At the PBE0-D3(BJ)/SMD//B3LYP-D4 level, the Si(NH2)2F-NHSiH3 + H2SO4 reaction in water (Si–N bond breaking, silicon nitride cluster model) (3 further explicit waters, etchant at 1 mol/L, its parts already together, associative path) (remark: this method missed its lab check) shows a G(INT4, adduct) − G(separated reactants) at 25 °C of -66.4 kJ mol⁻¹, a G(fifth intermediate, adduct) − G(separated reactants) at 25 °C of -79.9 kJ mol⁻¹, a Gibbs energy of the sixth transition state relative to the separated reactants (3 H transfers, 25 °C) of -61.0 kJ/mol, a relative free energy ΔG of the adduct intermediate Int6 at 25 °C with the separated reactants taken as zero of -113.6 kJ mol⁻¹, a Gibbs energy of the seventh transition state relative to the separated reactants (Si-N breaks, 25 °C) of -76.1 kJ/mol and a product-complex free energy at 25 °C, referenced to the free reactants of -100.4 kJ mol⁻¹.
At the r2SCAN-D4/SMD//B3LYP-D4 level, Ge–Si oxidation by H2O2(aq) in SiGe modeled as the GeH(OH)2-SiH3 cluster (3 further explicit waters, etchant at 1 mol/L, multistep oxidation) (remark: this method missed its lab check) shows a Gibbs energy of the fourth intermediate relative to the separated reactants (with the bond broken and nothing in its place, 25 °C) of 16.9 kJ/mol, a Gibbs energy of the fifth transition state relative to the separated reactants (Ge-O forms, O-O breaks and 3 H transfers, 25 °C) of 42.1 kJ/mol and a product-complex free energy at 25 °C, referenced to the free reactants of -436.8 kJ mol⁻¹.
According to DLPNO-CCSD(T)/CBS//B3LYP-D4 plus ωB97M-V/SMD solvation, acid-assisted (H3O⁺) Si–N bond breaking by H2O at Si(NH2)2-NH in the Si3N4 model ring Si(NH2)2NH(SiH2NH) in aqueous medium (3 further explicit waters, etchant at 1 mol/L, associative path) (remark: this method missed its lab check) has a G(INT4, adduct) − G(separated reactants) at 25 °C of -98.9 kJ mol⁻¹, a relative free energy ΔG of the Si–N bond-breaking transition state TS5 at 25 °C (separated reactants taken as zero) of -92.2 kJ mol⁻¹ and a product-complex free energy at 25 °C, referenced to the free reactants of -170.1 kJ mol⁻¹.
According to PBE0-D3(BJ)/SMD//B3LYP-D4, H3O⁺-assisted HF attack on SiH2(NH2)–NHSiH3 (molecular model of hydrogen-rich SiN_x or polysilazane) in water with cleavage of the Si–N bond (3 further explicit waters, etchant at 1 mol/L, its parts already together, associative path) (remark: this method missed its lab check) has a G(INT4, adduct) − G(separated reactants) at 25 °C of -72.8 kJ mol⁻¹ and a product-complex free energy at 25 °C, referenced to the free reactants of -106.3 kJ mol⁻¹.
At the ωB97M-V/C-PCM//B3LYP-D4 level, NH4⁺-assisted cleavage by F⁻ of the Si–O bond in a Si(OSiH3)F2-OSiH3 cluster representing SiO2 in water (3 further explicit waters, etchant at 1 mol/L, its parts already together, associative path) (remark: this method missed its lab check) shows a G(INT4, adduct) − G(separated reactants) at 25 °C of 28.9 kJ mol⁻¹ and a product-complex free energy at 25 °C, referenced to the free reactants of 3.2 kJ mol⁻¹.
At the LC-ωPBE-D3(BJ)/SMD//B3LYP-D4 level, F⁻-assisted hydrolysis of the Si–N bond in the silicon nitride cluster model SiF3-N(SiH3)2 in aqueous solution (3 further explicit waters, etchant at 1 mol/L, associative path) (remark: this method missed its lab check) shows a G(INT4, adduct) − G(separated reactants) at 25 °C of -19.3 kJ mol⁻¹, a G(fifth intermediate, adduct) − G(separated reactants) at 25 °C of 14.8 kJ mol⁻¹ and a product-complex free energy at 25 °C, referenced to the free reactants of -29.2 kJ mol⁻¹.
At the PBE0-D3(BJ)/SMD//B3LYP-D4 level, the breaking of the Si-N bond by F⁻(aq) in silicon nitride modeled as the cluster Si(NH2)3-NHSi(OH)3 (3 further explicit waters, etchant at 1 mol/L, associative path) (remark: this method missed its lab check) shows a G(INT4, adduct) − G(separated reactants) at 25 °C of 21.8 kJ mol⁻¹, a relative free energy ΔG of the Si–N bond-breaking transition state TS5 at 25 °C (separated reactants taken as zero) of 31.6 kJ mol⁻¹ and a product-complex free energy at 25 °C, referenced to the free reactants of -30.1 kJ mol⁻¹.
At the PBE0-D3(BJ)/SMD//B3LYP-D4 level, the rupture of the Si–N linkage of Si(NH2)2F–NH2 (a molecular model of silicon nitride) by HF and H3O⁺ acting together in water (3 further explicit waters, etchant at 1 mol/L, its parts already together, associative path) (remark: this method missed its lab check) shows a G(INT4, adduct) − G(separated reactants) at 25 °C of -106.8 kJ mol⁻¹, a G_rel of the 3rd TS (3 H transfers, T = 25 °C, separated reactants as reference) of -101.1 kJ mol⁻¹, a G(fifth intermediate, adduct) − G(separated reactants) at 25 °C of -172.9 kJ mol⁻¹, a Gibbs free energy change at 25 °C on going from the separated reactants to transition state 4 (breaking of the Si-N bond) of -115.9 kJ mol⁻¹ and a product-complex free energy at 25 °C, referenced to the free reactants of -183.3 kJ mol⁻¹.
At the PBE0-D3(BJ)/SMD//B3LYP-D4 level, the aqueous cleavage of the Si-O bond of Si(OH)3-OAl(OH)3⁻ (a cluster model of a silicate of Al) by HF with H3O⁺ (3 further explicit waters, etchant at 1 mol/L, its parts already together, associative path) (remark: this method missed its lab check; includes the metal's uptake of water; the metal may hold too few waters; forms with a further bridge, which can be much lower, were left out) shows a G(INT4, adduct) − G(separated reactants) at 25 °C of -15.8 kJ mol⁻¹, a relative free energy ΔG of the Si–O bond-breaking transition state TS5 at 25 °C (separated reactants taken as zero) of -9.6 kJ mol⁻¹ and a product-complex free energy at 25 °C, referenced to the free reactants of -35.0 kJ mol⁻¹.
At the r2SCAN-D4/SMD//B3LYP-D4 level, aqueous-phase silicon–nitrogen bond hydrolysis assisted by HF in silicon nitride modeled as the Si(NH2)3-NH2 cluster (3 further explicit waters, etchant at 1 mol/L, associative path) (remark: this method missed its lab check) shows a G(INT4, adduct) − G(separated reactants) at 25 °C of -22.4 kJ mol⁻¹, a G_rel of the 3rd TS (2 H transfers, T = 25 °C, separated reactants as reference) of -20.8 kJ mol⁻¹, a G(fifth intermediate, adduct) − G(separated reactants) at 25 °C of -78.9 kJ mol⁻¹, a Gibbs free energy change at 25 °C on going from the separated reactants to transition state 4 (breaking of the Si-N bond) of -38.5 kJ mol⁻¹ and a product-complex free energy at 25 °C, referenced to the free reactants of -122.0 kJ mol⁻¹.
According to ωB97M-V/C-PCM//B3LYP-D4, aqueous-phase silicon–nitrogen bond hydrolysis assisted by H2SO4 in silicon nitride modeled as the Si(NH2)2(OH)-NHSiH3 cluster (3 further explicit waters, etchant at 1 mol/L, its parts already together, associative path) (remark: this method missed its lab check) has a G(INT4, adduct) − G(separated reactants) at 25 °C of -48.6 kJ mol⁻¹, a relative free energy ΔG of the Si–N bond-breaking transition state TS5 at 25 °C (separated reactants taken as zero) of -45.5 kJ mol⁻¹ and a product-complex free energy at 25 °C, referenced to the free reactants of -133.7 kJ mol⁻¹.
According to LC-ωPBE-D3(BJ)/SMD//B3LYP-D4, Si–N scission by HF(aq) at Si(NH2)2-NH in cyclo-Si(NH2)2NH(SiH2NH)2 (Si3N4 cluster model) (3 further explicit waters, etchant at 1 mol/L, associative path) (remark: this method missed its lab check) has a G(INT4, adduct) − G(separated reactants) at 25 °C of -7.9 kJ mol⁻¹ and a product-complex free energy at 25 °C, referenced to the free reactants of -80.3 kJ mol⁻¹.
According to ωB97M-V/SMD//B3LYP-D4, the aqueous oxidation of the In-P bond of In(OH)2(H2O)-PH2 (a cluster model of InP) by H2O2 (3 further explicit waters, etchant at 1 mol/L, multistep oxidation) (remark: this method missed its lab check; includes the metal's uptake of water; the metal may hold too few waters) has a Gibbs energy of the fourth intermediate relative to the separated reactants (with the bond whole and a new group other than water on the metal after the oxidant has split, 25 °C) of -326.2 kJ/mol, a ΔG(TS5) vs. separated reactants (2 H transfers, 25 °C) of -289.9 kJ mol⁻¹, a Gibbs energy of the fifth intermediate relative to the separated reactants (with the bond whole and a new group other than water on the metal after the oxidant has split, 25 °C) of -298.1 kJ/mol, a free-energy change at 25 °C on going from the separated reactants to the sixth transition state (cleavage of the In-P bond) of -275.4 kJ mol⁻¹ and a product-complex free energy at 25 °C, referenced to the free reactants of -343.8 kJ mol⁻¹.
According to ωB97M-V/C-PCM//B3LYP-D4, the hydrolytic scission of the Si–N linkage of SiF3-NHSiH3, a molecular model of silicon nitride, facilitated by 1,2-diaminoethane in aqueous medium (3 further explicit waters, etchant at 1 mol/L, associative path) (remark: this method missed its lab check) has a G(INT4, adduct) − G(separated reactants) at 25 °C of -9.7 kJ mol⁻¹ and a product-complex free energy at 25 °C, referenced to the free reactants of -69.4 kJ mol⁻¹.
According to ωB97M-V/C-PCM//B3LYP-D4, the reaction of HF with Ge(OH)2F–OSiH3 (model compound for oxidized SiGe) that cleaves the Ge–O linkage in aqueous solution (3 further explicit waters, etchant at 1 mol/L, associative path) (remark: this method missed its lab check) has a G(INT4, adduct) − G(separated reactants) at 25 °C of 25.1 kJ mol⁻¹, a relative free energy ΔG of the Ge–O bond-breaking transition state TS5 at 25 °C (separated reactants taken as zero) of 26.2 kJ mol⁻¹ and a product-complex free energy at 25 °C, referenced to the free reactants of 18.1 kJ mol⁻¹.
According to ωB97M-V/SMD//B3LYP-D4, H3PO4-assisted hydrolysis of the Si–N bond in the silicon oxynitride cluster model Si(OSiH3)(NH2)2-NHSiH3 in aqueous solution (3 further explicit waters, etchant at 1 mol/L, associative path) (remark: this method missed its lab check) has a G(INT4, adduct) − G(separated reactants) at 25 °C of -44.7 kJ mol⁻¹, a relative free energy ΔG of the Si–O bond-breaking transition state TS5 at 25 °C (separated reactants taken as zero) of -21.0 kJ mol⁻¹, a G(fifth intermediate, adduct) − G(separated reactants) at 25 °C of -44.1 kJ mol⁻¹, a Gibbs energy of the sixth transition state relative to the separated reactants (2 H transfers, 25 °C) of 1.2 kJ/mol, a relative free energy ΔG of the adduct intermediate Int6 at 25 °C with the separated reactants taken as zero of -6.0 kJ mol⁻¹ and a Gibbs energy of the seventh transition state relative to the separated reactants (H transfer, 25 °C) of -3.7 kJ/mol.
According to ωB97M-V/C-PCM//B3LYP-D4, aqueous hydrolysis of the silicon–nitrogen bond by H2O in silicon nitride modeled as the Si(NH2)2F-NHSiH3 cluster (6 further explicit waters, in pure water, associative path) (remark: this method missed its lab check) has a G(INT4, adduct) − G(separated reactants) at 25 °C of 23.4 kJ mol⁻¹, a G(fifth intermediate, adduct) − G(separated reactants) at 25 °C of 16.4 kJ mol⁻¹, a free-energy change at 25 °C on going from the separated reactants to the sixth transition state (cleavage of the Si-N bond) of 20.7 kJ mol⁻¹ and a product-complex free energy at 25 °C, referenced to the free reactants of -30.8 kJ mol⁻¹.
According to LC-ωPBE-D3(BJ)/SMD//B3LYP-D4, the SiH(NH2)2–NHSiH3 + HF reaction in water (Si–N cleavage, cluster model of H-rich nitride or polysilazane) (3 further explicit waters, etchant at 1 mol/L, associative path) (remark: this method missed its lab check) has a G(INT4, adduct) − G(separated reactants) at 25 °C of -32.2 kJ mol⁻¹, a Gibbs energy of the fifth transition state relative to the separated reactants (Si-N breaks and H transfer, 25 °C) of -14.2 kJ/mol and a product-complex free energy at 25 °C, referenced to the free reactants of -93.3 kJ mol⁻¹.
At the ωB97M-V/C-PCM//B3LYP-D4 level, the rupture of the Si–N linkage of Si(NH2)3–N(SiH3)2 (a molecular model of silicon nitride) by H3PO4 and H3O⁺ acting together in water (3 further explicit waters, etchant at 1 mol/L, its parts already together, associative path) (remark: this method missed its lab check) shows a G(INT4, adduct) − G(separated reactants) at 25 °C of -139.9 kJ mol⁻¹, a ΔG(TS5) vs. separated reactants (3 H transfers, 25 °C) of -66.7 kJ mol⁻¹, a G(fifth intermediate, adduct) − G(separated reactants) at 25 °C of -108.5 kJ mol⁻¹, a free-energy change at 25 °C on going from the separated reactants to the sixth transition state (cleavage of the Si-N bond) of -89.4 kJ mol⁻¹ and a product-complex free energy at 25 °C, referenced to the free reactants of -108.4 kJ mol⁻¹.
At the LC-ωPBE-D3(BJ)/SMD//B3LYP-D4 level, the reaction of H3PO4 with SiF3–OGe(OH)3 (model compound for oxidized SiGe) that cleaves the Si–O linkage in aqueous solution (3 further explicit waters, etchant at 1 mol/L, associative path) (remark: this method missed its lab check) shows a G(INT4, adduct) − G(separated reactants) at 25 °C of 24.3 kJ mol⁻¹, a relative free energy ΔG of the Si–O bond-breaking transition state TS5 at 25 °C (separated reactants taken as zero) of 34.0 kJ mol⁻¹ and a product-complex free energy at 25 °C, referenced to the free reactants of 22.4 kJ mol⁻¹.
At the ωB97M-V/C-PCM//B3LYP-D4 level, OH⁻-mediated Si–N bond breaking in the SiF3-NH2 cluster model of silicon nitride in water (3 further explicit waters, etchant at 1 mol/L, associative path) (remark: this method missed its lab check) shows a G(INT4, adduct) − G(separated reactants) at 25 °C of -64.0 kJ mol⁻¹, a relative free energy ΔG of the Si–N bond-breaking transition state TS5 at 25 °C (separated reactants taken as zero) of -57.1 kJ mol⁻¹ and a product-complex free energy at 25 °C, referenced to the free reactants of -113.8 kJ mol⁻¹.
At the ωB97M-V/C-PCM//B3LYP-D4 level, the SiF3-N(SiH3)2 + H2SO4 reaction in water (Si–N bond breaking, silicon nitride cluster model) (3 further explicit waters, etchant at 1 mol/L, its parts already together, associative path) (remark: this method missed its lab check) shows a G(INT4, adduct) − G(separated reactants) at 25 °C of 18.3 kJ mol⁻¹, a relative free energy ΔG of the Si–N bond-breaking transition state TS5 at 25 °C (separated reactants taken as zero) of 28.9 kJ mol⁻¹ and a product-complex free energy at 25 °C, referenced to the free reactants of -8.3 kJ mol⁻¹.
According to ωB97M-V/C-PCM//B3LYP-D4, the aqueous cleavage of the Si-N bond of SiF3-N(SiH3)2 (a cluster model of silicon nitride) by water (helped by HF) (3 further explicit waters, etchant at 1 mol/L, associative path) (remark: this method missed its lab check) has a G(INT4, adduct) − G(separated reactants) at 25 °C of -4.6 kJ mol⁻¹, a Gibbs energy of the fifth transition state relative to the separated reactants (Si-F breaks and 2 H transfers, 25 °C) of 47.0 kJ/mol, a G(fifth intermediate, adduct) − G(separated reactants) at 25 °C of 23.6 kJ mol⁻¹, a free-energy change at 25 °C on going from the separated reactants to the sixth transition state (cleavage of the Si-N bond) of 27.5 kJ mol⁻¹ and a product-complex free energy at 25 °C, referenced to the free reactants of -3.2 kJ mol⁻¹.